- Ca3Y [Cmmm], at 2 GPa: WC density of states within about 0.2 eV of the Fermi level 1.736 states/eV per atom, mean Fermi velocity 1.447 10⁵ m/s
- Pd [Im-3m]: DFT (r2SCAN) density of states within about 0.2 eV of the Fermi level 1.187 states/eV per atom, mean Fermi velocity 5.076 10⁵ m/s
- VTaSiC3 [P3m1], +0.5% uniaxial strain along [1-100]: DFT (PBEsol) density of states within about 0.2 eV of the Fermi level 0.460 states/eV per atom, energy relative to the unstrained cell 0.235 meV/atom, uniaxial stress, positive in tension 1.412 GPa
- ZnGaMn₄ [#65], in the unit cell of Mn₄GaAl: DFT (r2SCAN) density of states within about 0.2 eV of the Fermi level 0.924 states/eV per atom
- Sn₂Cu₂Dy [#139]: BEEF-vdW (remark: doubtful) density of states within about 0.2 eV of the Fermi level 1.455 states/eV per atom
- Rh₇Au [#225], uniaxial strain ∥ [110]: -1.2%: r²SCAN+rVV10 density of states within about 0.2 eV of the Fermi level 1.554 states/eV per atom, energy relative to the unstrained cell 2.343 meV/atom, uniaxial stress, positive in tension -4.587 GPa
- ZnCa₃O [#221], ε_biax = +2% in the (110) plane: DFT (PBEsol) density of states within about 0.2 eV of the Fermi level 0.660 states/eV per atom, energy relative to the unstrained cell 5.508 meV/atom, mean in-plane stress, positive in tension 2.027 GPa
- W₂Ca₂N₅ [#12], +3% [010]/[001] shear strain: DFT (PBEsol) density of states within about 0.2 eV of the Fermi level 0.193 states/eV per atom, energy relative to the unstrained cell 2.296 meV/atom, shear stress 1.686 GPa
- SnPd₂SrP [#107], ε_biax = +2.4% in the (001) plane: DFT (PBEsol) density of states within about 0.2 eV of the Fermi level 0.412 states/eV per atom, energy relative to the unstrained cell 7.371 meV/atom, mean in-plane stress, positive in tension 2.526 GPa
- Hf₄BC₃ [#221]: DFT (r2SCAN) density of states within about 0.2 eV of the Fermi level 0.253 states/eV per atom, shear modulus (Hill average) 163.3 GPa, Young's modulus (Hill average) 396.6 GPa, elastic constant C11 475.6 GPa, elastic constant C12 109.0 GPa, elastic constant C44 151.2 GPa
- W₃C₂ [#63]: DFT (r2SCAN) density of states within about 0.2 eV of the Fermi level 0.303 states/eV per atom
- PbPd₂ [#194], +2% (0001) biaxial strain, out-of-plane dimension fixed: MS-B86bl (remark: doubtful: the average over energy may be far from the value at the Fermi level itself, and can even change the other way) density of states within about 0.2 eV of the Fermi level 0.518 states/eV per atom
- SnTiSe2Te2 [P3m1], at 1.5 GPa: DFT-LDA density of states within about 0.2 eV of the Fermi level 0.356 states/eV per atom
- Al₃S₄ [#12]: HISS density of states within about 0.2 eV of the Fermi level 0.119 states/eV per atom
- Pd2Pt3Ni2 [I4mm]: DFT-LDA density of states within about 0.2 eV of the Fermi level 1.803 states/eV per atom, spin polarisation near the Fermi level -23.85 %, largest spin moment on one atom 0.675 μB
- Nb₅C₄N [#166], under an applied pressure of 5 GPa: r²SCAN+SOC density of states within about 0.2 eV of the Fermi level 0.364 states/eV per atom